First-principles data

With MEAM (force field), we obtain for Fe1 Mn1 Ni6 (space group Cmmm, No. 65) ((001) biaxial strain, ε = +3%) a volume per atom of 11.6 Å^3/atom. With PBEsol, we obtain for Al1 Bi1 Ga1 N1 (space group Pmm2, No. 25) an electronic density of states near the Fermi level (within about 0.2 eV) of 0.338 states/eV per atom and a ⟨vF⟩ of 7.388 10⁵ m/s. With PBEsol, we obtain for zircon-type ScPO4 (space group I41/amd) (-1.5% uniaxial strain along [110]) a static dielectric constant κ of 11.4. Calculations on Cd1 Te2 Zn1 (space group P-4m2, No. 115) ((110) biaxial strain, ε = +1.2%) with PBE yield a volume per atom of 32.5 Å^3/atom. Calculations on Na1 Nb1 Se2 (space group P6_3/mmc, No. 194) with vdW-DF-cx yield a lowest ω_opt(Γ) (< 0 if imaginary) of 39.48 cm-1. With PBE, we obtain for AlTaTe4 (space group P-6m2) an electronic density of states near the Fermi level (within about 0.4 eV) of 0.643 states/eV per atom. Calculations on Cs2NaAgF6 (space group Fm-3m) with PET-MAD-S 1.6 (machine-learned potential) yield a formation energy per atom of -2.33 eV/atom. With PBE, we obtain for geikielite (MgTiO3) ((0001) biaxial strain, ε = +1%) a conduction-band effective mass of 3.55 mₑ.